Calculated properties

Formula	Space group	System	Functional	Remark	Result
monoclinic gallium(III) oxide	-	Hg_Ga center, in its lowest form at each charge	DD-r2SCAN	not checked against measurements	relaxation volume (charge -1, Fermi level at the valence band top) 13.6 Å³; relaxation volume (charge -1, Fermi level at the conduction band bottom) 6.4 Å³; slope of the formation energy with tensile biaxial strain in the (001) plane (charge -1, Fermi level at the valence band top) -274 meV/%; slope of the formation energy with tensile strain under uniaxial stress along [100] (charge -1, Fermi level at the valence band top) -52 meV/%
amorphous In-Ga-Zn oxide (In:Ga:Zn = 3:1:2)	-	O atom (bonded to 1 In, 1 Ga and 2 Zn; 3.94 Å from the defect) at an O vacancy holding one H (charge -1; as H on metal; the missing O was bonded to 4 In; nearest metals In at 1.9 Å, In at 2.0 Å, In at 2.3 Å, In at 2.3 Å and Ga at 3.5 Å)	r²SCAN	such values missed their lab check; a learned potential made the glass; metals trap two of the electrons, and in HSE06 such forms are almost never as stable as charge +1	quadrupole coupling C_Q of ¹⁷O -2.45 MHz; field-gradient asymmetry η 0.10
breakup of the free negative ion SnCl2(NH2)2⁻ into SnCl(NH2)2⁻ and Cl fragments	-	-	ωB97M-V//ωB97X-D3(BJ)	not checked against measurements	dissociation energy at 0 K 2.58 eV
amorphous In-Ga-Zn oxide (In:Ga:Zn = 5:1:3)	-	O atom (bonded to 2 Ga and 2 Zn; 3.23 Å from the defect) at interstitial H (charge +1; as a hydroxyl; nearest metals Ga at 2.4 Å, Zn at 2.5 Å, Zn at 2.6 Å, Zn at 3.1 Å and Ga at 3.2 Å)	r²SCAN	not checked against measurements; a learned potential made the glass; includes a lasting rearrangement of the glass; without the cell's charged background, about 0.2 eV higher per unit of positive charge; with the core hole its sign may differ	initial-state O 1s binding-energy shift (relative to its element's mean in the defect-free film) 0.62 eV; initial-state O 1s binding-energy shift (relative to the same atom without the defect) -0.12 eV
α-Al2O3	R-3c	Mg on Al's site, with the pure elements as reservoirs	HSE06	a lower state may be missing; not checked against measurements	formation energy with Fermi level in mid gap 1.08 eV; most stable charge with Fermi level in mid gap -1 e; formation energy with Fermi level at valence band top (charge +1) 4.00 eV; formation energy with Fermi level at valence band top (charge 0) 4.44 eV; formation energy with Fermi level at valence band top (charge -1) 5.13 eV
polar orthorhombic (Pca21) HfO2 with Y on 12.5% of the cation sites and Ta on 12.5% of the cation sites	-	stress-free, one quasi-random Hf24Y4Ta4O64 cell	LDA	not checked against measurements	Hill bulk modulus 226 GPa; Hill shear modulus 113 GPa
hydroxylated monoclinic ZrO2(-111), with 4.5 bridging OH per nm²	-	reaction O-H* + MoCl5 → O-MoCl4* + HCl at a full inhibitor layer of butanethiol (bound by BuSH + OH* → C4H9S* + H2O; 3.0 per nm²), less one molecule per cell,, 1.33 nm² cell	optB88-vdW//r2SCAN+rVV10	not checked against measurements; from a constrained structure, not a true saddle; the true top may be higher	transition-state energy (relative to the separated reactants) -0.69 eV; activation barrier (from the adsorbed state) 1.62 eV; shift of the transition-state energy by the inhibitor (inhibited less uninhibited surface, each at its best site) 1.19 eV
bare Ru(0001) compared with β-Si3N4(0001) terminated by 6.0 OH and 6.0 NH groups per nm²	-	initial uptake of bis(ethylcyclopentadienyl)ruthenium after the inhibitor butanal (100 Pa; a full layer wherever it stays), precursor at 10 Pa	transition-state theory on rev-vdW-DF2//r2SCAN+rVV10 (no better than guessing on published processes)	this method missed its lab check on sticking probabilities; first steps on ideal surfaces, not a film's selectivity; the slab has a lower form; this approach missed its lab check on selectivity; uptake on Ru(0001) is rough	log10 of the uptake rate on Ru(0001) over that on hydroxylated Si3N4 (150 °C) 7.8; log10 of the uptake rate on Ru(0001) over that on hydroxylated Si3N4 (250 °C) 5.0; log10 of the uptake rate on Ru(0001) over that on hydroxylated Si3N4 (350 °C) 3.2
amorphous InGaZnO4	-	In atom (bonded to 6 O; 3.63 Å from the defect) at interstitial H (charge +1; as a hydroxyl; nearest metals Zn at 2.3 Å, In at 2.5 Å, In at 2.6 Å, Ga at 2.8 Å and Zn at 3.0 Å)	LAK on r2SCAN geometries	such values missed their lab check, which had only other elements; a learned potential made the glass	quadrupole coupling C_Q of ¹¹⁵In 112 MHz
α-cristobalite SiO2(101) slab bearing 4.9 NH2 per square nanometer of surface	-	gain peak (mostly the antisymmetric C-H stretch of CH3 bonded to Si) in the infrared difference spectrum (after less before, reacting groups only, field normal to the surface, 20 cm-1 line width) of the step N-H* + SiMe3(NMe2) → N-SiMe3* + HNMe2, 1.6 nm² cell	r2SCAN+rVV10	such values missed their lab check in r2SCAN+rVV10; one of several forms of this termination; the product may have lower forms	harmonic wavenumber 3096 cm-1
HN(CH3)2* → N(CH3)2* + H* on Si-terminated HfSi(210) (b < c < a)	-	-	r2SCAN+rVV10//rev-vdW-DF2	the same calculation in rev-vdW-DF2 missed its lab check	activation barrier from the adsorbed reactant 1.19 eV; energy of the transition state relative to the gas-phase reactant -0.46 eV
MgF2(110)	-	ligand transfer F* + Al(CH3)3 → CH3* + AlF(CH3)2, which hands CH3 to a top Mg atom (originally bonded to 5 F), 1.58 nm² cell	RPBE//r2SCAN+rVV10	not checked against measurements	adsorption energy before reaction (negative if bound) -0.03 eV; reaction energy (from the separated reactants to the separated products) 1.51 eV
near-interfacial V_O in an amorphous HfO2/InGa3Zn2O8 bilayer, both layers amorphous	-	0.7 Å into the amorphous InGa3Zn2O8 from interface 2, total charge +2, reaction: H in the O vacancy + H on a nearby anion → the vacancy + H2	r2SCAN + transition-state theory with a kT/h prefactor	one path at one site in one model; the reactants have a lower arrangement; the start differs between HSE06 and r2SCAN; not checked against measurements	log10 of the zero-point-corrected forward rate per second (at 125 °C) 9.7; log10 of the zero-point-corrected forward rate per second (at 400 °C) 11.2
lone Ti ad-atom on Al(111)	-	-	r2SCAN+rVV10	this method missed its lab check on metal adatoms	adsorption energy from the free atom (negative if bound) -2.951 eV
the reaction H2O* → OH* + H* on Ru(0001) precovered with 1.3 PhEt per nm²	-	1.59 nm² cell, PhEt: ethylbenzene	harmonic transition-state theory on RPBE//rev-vdW-DF2	any barrier to entering the layer is left out	log10 of the reaction probability per collision from the gas (300 °C, if the layer doesn't block it) -7.1
the aqueous cleavage of the Si-O bond of Si(OH)2F-OSi(OH)3 (a cluster model of SiO2) by H2SO4	-	3 further explicit waters, etchant at 1 mol/L, its parts already together, associative path	LC-ωPBE-D3(BJ)/SMD//B3LYP-D4	this method missed its lab check	Gibbs energy of the reactant complex relative to the separated reactants (25 °C) 8.6 kJ/mol; Gibbs energy of the first intermediate relative to the separated reactants (adduct, 25 °C) 46.9 kJ/mol; Gibbs energy of the second transition state relative to the separated reactants (H transfer, 25 °C) 70.9 kJ/mol; Gibbs energy of the second intermediate relative to the separated reactants (adduct, 25 °C) 70.5 kJ/mol; Gibbs energy of the third transition state relative to the separated reactants (Si-O breaks, 25 °C) 73.3 kJ/mol; Gibbs energy of the product complex relative to the separated reactants (25 °C) 44.1 kJ/mol
reaction Al(CH3)(Cp)* → Al(CH3)* + (Cp)* on Al/Ni-terminated NiAl(110)	-	-	r2SCAN+rVV10//rev-vdW-DF2	the same calculation in rev-vdW-DF2 missed its lab check; the saddle is mainly another motion than the bond's breaking	activation barrier from the adsorbed reactant 0.03 eV
gas-phase reaction Ni(MeCp)2 + HF → Ni(MeCp)F + MeCpH	-	-	ωB97M-V//PBE0-D3(BJ)	not checked against measurements; the barrier from the reactants' complex may be much higher	activation enthalpy at 298 K (one step, from separated reactants) 56.1 kJ/mol; Gibbs energy of activation at 298 K and 1 bar (one step, from separated reactants) 96 kJ/mol; Gibbs energy of activation at 500 K and 1 bar (one step, from separated reactants) 125 kJ/mol; Gibbs energy of activation at 700 K and 1 bar (one step, from separated reactants) 154 kJ/mol
gas-phase reaction SiCl3(NHEt) → SiCl3(NH2) + C2H4	-	-	r2SCAN-D4//PBE0-D3(BJ)	not checked against measurements	reaction enthalpy at 298 K 75.1 kJ/mol
surface reaction CH3N(CH2)CHCN(CH2)CH3* → CH3N(CH2)CCHN(CH2)CH2* + H* on the Ni-terminated δ-Ni2Si(100) surface (axes b < a < c)	-	-	harmonic transition-state theory on RPBE//rev-vdW-DF2	the barrier may be too low, as DFT didn't follow the whole path	log10 of the forward rate constant in s⁻¹ (200 °C) 2.0; log10 of the forward rate constant in s⁻¹ (300 °C) 3.8; log10 of the forward rate constant in s⁻¹ (400 °C) 5.0; log10 of the backward rate constant in s⁻¹ (300 °C, per site at unit coverages) 7.1
adsorbate-free In2O3(111) (bixbyite)	-	reaction In* + 3 HCl(g) + N2H4(g) → In vacancy holding 3 H + InCl3(N2H4)(g) at a top In atom (originally bonded to 5 O), 1.78 nm² cell	RPBE//r2SCAN+rVV10	not checked against measurements; the last uptake includes an O atom's return to its site	overall reaction energy per atom removed -2.46 eV
gaseous TaO(OMe)3⁻	-	doublet, anion of: trimethoxooxotantalum	ωB97X-D3(BJ)	the ion is at best metastable	Hirshfeld charge on the Ta atom 0.55 e; Hirshfeld charge on the lone O on the central Ta -0.52 e; least positive Hirshfeld charge on one methoxo ligand -0.35 e; most positive Hirshfeld charge on one methoxo ligand -0.34 e; Hirshfeld spin population on the Ta atom 0.80; Hirshfeld spin population on the lone O on the central Ta 0.02
gaseous SbHF2⁻	-	doublet, anion of: difluorohydridoantimony	ωB97X-D3(BJ)	-	Sb-H distance 1.711 Å; Sb-F distance (center to ligand) 2.104 Å; F-Sb-F angle 167 degrees; F-Sb-H angle 83 degrees
amorphous Si3N4 surface with 4.3 NH2 nm⁻² and 4.3 NH nm⁻²	-	RuO4 adsorbed on a full inhibitor layer of benzotriazole (bound by benzotriazole + NH2* → C6H4N3* + NH3; 3.4 per nm²), 1.16 nm² cell	rev-vdW-DF2//r2SCAN+rVV10	not checked against measurements; one patch of a glass that a learned potential made; the slab has a lower form	molecular adsorption energy (negative if bound) -0.52 eV